Calculated properties

Task: estimate the r²SCAN molecular dynamics result for a recoiling Te atom in Sb2Te3 (tetradymite structure, bonded to 6 Sb, 140-atom cell at 0 K, at r2SCAN+rVV10's lattice, kicked along [0.66 -1 0.34 -0.02], 48° from pointing at a bonded neighbour, on a line that passes 0.9 Å from the Te atom 4.2 Å ahead) (remark: not checked against measurements).
Answer: threshold displacement energy for any permanent damage 15.0 eV and displacement threshold energy Ed for creating a Frenkel pair of any atom 15.0 eV

Q: What does DLPNO-CCSD(T)/CBS//B3LYP-D4 plus ωB97M-V/SMD solvation give for the aqueous cleavage of the Si-C bond of SiF3-CH2CH2SiH3 (a cluster model of SiC or SiCO) by F⁻ (3 further explicit waters, etchant at 1 mol/L, an alternative to the lowest path found, associative path) (remark: this method missed its lab check)?
A: The Gibbs energy of activation at 25 °C taken as the largest increase from the reactants or any preceding minimum is 143.9 kJ/mol.

Task: estimate the r²SCAN ΔSCF on r²SCAN+rVV10 geometries result for a C atom (bonded to H and 2 C, and to 2 Mo of the surface) of intact adsorbed 2,2,6,6-tetramethyl-3,5-heptanedione (enol) on clean Mo(110) (at a coverage of 0.65/nm²) (remark: its lab check passed, but had no case like this).
Answer: C 1s binding energy (referenced to the Fermi level, calibrated to one measured line) 284.26 eV

Q: What does rev-vdW-DF2 give for an isolated C adatom on the bare InP(110) surface (remark: the same calculation in r2SCAN+rVV10 missed its lab check on barriers; the adatom is only metastable, as it can enter the surface; the adatom is metastable, as it's lower once it enters or rearranges the surface; it may sink or react before it hops; the saddle lies beneath the surface)?
A: The surface migration energy by the hopping mechanism, second easiest direction is 1.366 eV.

Q: What does r²SCAN give for an ordered alloy formed by replacing 1 out of every 16 W atoms with Sc in W (Im3̄m) (W₁₅Sc cell in Pm-3m, no net charge, uniaxial-stress tension in [100], other stress components zero)?
A: The lateral strain ε_lat parallel to [010] at 15% axial extension is -4.2 %, the lateral strain ε_lat parallel to [010] at 17.5% axial extension is -5.0 % and the lateral strain ε_lat parallel to [010] at 20% axial extension is -5.9 %.

Q: What does PBEsol on r²SCAN geometries give for a PKA on the O sublattice of InGaZnO₄ (layered Ga/Zn-ordered phase, axes b < a < c, first shell 2 Ga and 2 Zn, N = 182, 0 K, initial velocity along [0.54 1 0.46], 52° from the nearest neighbour bond, In atom 4.6 Å along the track at 1.1 Å impact parameter, one trajectory, recoil energy 14.3 eV) (remark: not checked against measurements)?
A: The stored energy of the relaxed damage is 5.09 eV.

Q: What does r²SCAN give for antipolar orthorhombic (Pbca) Hf0.5Zr0.5O2 with Al on 6.25% of the cation sites and Ta on 6.25% of the cation sites (clamped to the polar phase's (001) plane at -2% biaxial strain, in its own lowest orientation, one quasi-random Hf14Zr14Al2Ta2O64 cell) (remark: not checked against measurements)?
A: The relative energy with respect to the ferroelectric Pca2_1 film is -3.4 meV per formula unit.

Task: estimate the LC-ωPBE-D3(BJ)/SMD//B3LYP-D4 result for the aqueous oxidation of the Si-Si bond of SiH(OSiH3)2-SiH3 (a cluster model of silicon's native oxide) by H2SO5 (3 extra waters included explicitly, relative to the preassociated etchant at 1 M, single-step oxidation path) (remark: this method missed its lab check; the change with temperature is unreliable).
Answer: lg(k/s⁻¹) per bond from Eyring theory at 80 °C and c(preassociated etchant) = 1 mol/L -3.0 and lg(k/s⁻¹) per bond from Eyring theory at 130 °C and c(preassociated etchant) = 1 mol/L -2.2

Q: What does ωB97M-V//ωB97X-D3(BJ) give for the gas-phase dissociative ionization e⁻ + MnCp(CO)(PH3) → MnCp(PH3)⁺ + CO + 2 e⁻ (remark: not checked against measurements; a ground state's spin is unsure)?
A: The thermochemical onset at 0 K is 6.11 eV.

Task: estimate the r²SCAN result for an ordered alloy formed by replacing 1 out of every 8 Al atoms with C in AlN (P6₃mc) (wurtzite, neutral Al₇CN₈ cell (Cm), shear on the (101̄0) plane in the [1̄21̄0] direction, other stresses relaxed) (remark: the cell distorts with no load, and only one orientation of that was followed).
Answer: strain normal to the shear plane at 19% shear strain 2.7 %, strain normal to the shear plane at 21% shear strain 3.1 % and strain normal to the shear plane at 24.5% shear strain 3.8 %

Task: estimate the HSE06+rVV10 on r²SCAN+rVV10 geometries result for a single Cr atom on unsupported pristine monolayer hexagonal BN at 2% equibiaxial tensile strain (remark: not checked against measurements; assumes that the spin changes freely).
Answer: energy barrier for passing through the monolayer from the landing site 5.98 eV

Q: What does r²SCAN ΔSCF on r²SCAN+rVV10 geometries give for an In atom (in C2H6In; bonded to 2 C, and to 2 O of the surface) of the adsorbed product of the step O-H* + InMe3 → O-InMe2* + CH4 on Ge(100)-2×1 surface saturated with H–Ge–Ge–OH dimers, all oriented the same way within a row (at a coverage of 0.78/nm²) (remark: not checked against measurements; the product may have lower forms)?
A: The XPS chemical shift of In 3d5/2 referenced to In bound to 3 C in gaseous In(CH3)3 is -1.30 eV, the ΔBE_initial(In 3d5/2) vs. In bonded to 3 C in gaseous InMe3 is 0.15 eV and the final-state (screening) contribution to the In 3d5/2 core-level shift relative to In bonded to 3 C in gaseous InMe3 is -1.45 eV.

Task: estimate the RPBE//r²SCAN+rVV10 result for the reaction O-GaMe2* + Me2NNH2 → O-GaMe(NHNMe2)* + CH4 (co-reactant's ligand exchange; following O-H* + GaMe3 → O-GaMe2* + CH4; the grafted Ga is bonded to one O and one OH of the surface) on α-cristobalite SiO2(101) with 4.9 single silanols per nm² (1.63 nm² cell) (remark: not checked against measurements; includes a rearrangement of the surface).
Answer: reactant adsorption energy (negative if bound) -0.55 eV

Q: What does r²SCAN+rVV10 give for Zn₀.₆₇Mg₀.₃₃O, layered hexagonal, buckling suppressed by constraint, Ge dopant on 4.17% and compensating V_cation on 4.17% of cation sites (zero stress, one Zn₂₈Mg₁₆Ge₂O₄₈ special quasirandom structure (SQS))?
A: The average QTAIM atomic charge of Zn is 1.30 e, the average QTAIM atomic charge of Mg is 1.74 e, the average QTAIM atomic charge of Ge is 2.46 e and the average QTAIM atomic charge of O is -1.44 e.

Task: estimate the LAK ΔSCF on r²SCAN geometries result for an O atom (neighbours Zn at 1.92 Å (which has 4 O), Zn at 2.04 Å (4 O), Ga at 2.08 Å (4 O), In at 2.12 Å (5 O); 2.49 Å from the defect) at an O vacancy (charge 0; the missing O was bonded to 2 Ga and 2 Zn; nearest metals Ga at 1.5 Å, Ga at 1.6 Å, Zn at 2.5 Å, Zn at 2.8 Å and Zn at 3.3 Å) in amorphous In-Ga-Zn-O (In:Ga:Zn = 1:1:4) (remark: not checked against measurements; a learned potential made the glass; includes a lasting rearrangement of the glass).
Answer: O 1s core-level binding energy shift relative to the O average in the defect-free film -0.06 eV

Q: What does r²SCAN molecular dynamics give for the recoil ejection of HfF from the surface of monoclinic HfO₂(1̄11), initially bare, with O replaced by 2 F at 0.8 per nm² (22.75 eV recoil along the outward surface normal applied to HfF as a unit, bridging ligands included, 6 Hf-O and 2 F-Hf surface bonds, Hf 1.59 Å beneath the topmost atom, 1.31 nm² supercell, T = 0 K, single MD trajectory, fragment taken as the kicked atoms with any ligands carried along, less any that detached) (remark: may be off, as the trajectory didn't conserve energy well)?
A: The fragment magnetic moment from atomic-sphere integration, t = 101.75 fs is 0.00 Bohr magnetons, the fragment magnetic moment from atomic-sphere integration, t = 127.65 fs is 0.00 Bohr magnetons, the fragment magnetic moment from atomic-sphere integration, t = 153.57 fs is 0.00 Bohr magnetons, the fragment magnetic moment from atomic-sphere integration, t = 183.97 fs is 0.00 Bohr magnetons, the fragment magnetic moment from atomic-sphere integration, t = 218.18 fs is 0.00 Bohr magnetons and the fragment magnetic moment from atomic-sphere integration, t = 256.99 fs is 0.00 Bohr magnetons.

Task: estimate the optB88-vdW//rev-vdW-DF2 result for the reaction Hf(HCl)(NH2)CpCl* → Hf(NH2)CpCl* + HCl* on Hf/N-terminated HfN(100) (remark: the same calculation in rev-vdW-DF2 missed its lab check; a reactant or product has no intact minimum).
Answer: forward barrier Ea,fwd, referenced to the adsorbed reactant 0.10 eV

Q: What does HSE06-D3(BJ)//r²SCAN+rVV10 give for the etch step (*N)2Si(OH)2 + H2O(g) + H2O(g) → (*N)Si(OH)3 + *NH + H2O(g) (H2O breaking the Si-N back bond, with a second H2O as the proton's relay; once the site has reacted with 1 H2O; the site also has a dative bond to *NH2) on β-Si₃N₄(0001) with surface group densities of 6.0 nm⁻² for OH and 6.0 nm⁻² for NH (in-plane cell area of 1.50 nm²) (remark: one edge is a state of the slab's back; the surface is metastable, as it has a lower form)?
A: The theoretical pre-reaction bandgap of the thin slab with surface states is 5.02 eV, the HOMO level of the slab before the etch step (E_vac = 0) is -7.06 eV and the energy of the lowest unoccupied state of the initial slab, referenced to vacuum is -2.04 eV.

Q: What does ωB97M-V//ωB97X-D3(BJ) give for the gas-phase reaction MoH2Cp2 + cyclo[NHSiH2NHSiH2] → MoH(NHSiH2NHSiH3)Cp2 (second reactant: a molecular model of a silazane ring of two Si; surface modeled: silicon nitride) (remark: not checked against measurements; a structure keeps a stray imaginary mode)?
A: The H(products) − H(reactants) at 298 K is 0.6 kJ/mol, the Gibbs free energy of reaction at 100 °C and 1 bar is 58.5 kJ/mol, the Gibbs free energy of reaction at 200 °C and 1 bar is 75.0 kJ/mol, the Gibbs free energy of reaction at 300 °C and 1 bar is 91.6 kJ/mol and the Gibbs free energy of reaction at 400 °C and 1 bar is 108.1 kJ/mol.

Task: estimate the r²SCAN result for Mn at the (20-21)[1-210] symmetric tilt grain boundary in hcp Ru (substituting for Ru 1.3 Å from the boundary plane, one solute atom per 0.72 nm²) (remark: this method missed its lab check).
Answer: segregation energy ΔE_seg from a bulk Ru substitutional site (negative if bound) -0.17 eV

Task: estimate the rev-vdW-DF2 result for CHCCH(CH)O adsorbed on Ir(100) (remark: this method missed its lab check).
Answer: ΔEf (vs. CH₄(g), H₂O(g), H₂(g)) 3.90 eV

Q: What does HISS give for missing O atom with N added, near the boundary of amorphous HfO₂ on amorphous In₂O₃ (depth in a-HfO₂ = 2.0 Å, relative to interface 1) (remark: one site in one model; the defect moves or rebonds away from this site; includes a wider rearrangement of the stack; the same calculation in HSE06 missed its lab check)?
A: The (+4/+1) charge transition level above the a-In₂O₃ VBM is 2.52 eV.

Task: estimate the HISS result for a •N≡Si2Ga dangling bond with an added F, near the interface of Si₃N₄ on polar-face GaN (depth 1.4 Å in a-Si₃N₄ from interface 1 with the Ga face (0001) of GaN) (remark: one site in one model; the site was built around H, so may be tight; a lower structure may be missing; not checked against measurements).
Answer: passivation reaction energy relative to F₂ molecules, with the Fermi level at GaN midgap (negative if exothermic) -0.42 eV and ΔE_pass for HF → 1/2 H₂ passivation (exothermic < 0), EF at midgap of GaN 2.62 eV

Q: What does HSE06 ΔSCF on r²SCAN geometries give for an O atom (of a hydroxyl; neighbours Zn at 2.07 Å (which has 5 O), Zn at 2.13 Å (4 O), In at 2.36 Å (6 O); H at 0.968 Å; 0.97 Å from the defect) at interstitial H (charge +1; as a hydroxyl; nearest metals Zn at 2.5 Å, Zn at 2.5 Å, Zn at 2.7 Å, Zn at 2.7 Å and In at 2.8 Å) in a-InZnO (In:Zn = 1:2) (remark: a learned potential made the glass; without the cell's charged background, about 0.2 eV higher per unit of positive charge)?
A: The O 1s core-level binding energy shift relative to the O average in the defect-free film is 1.43 eV.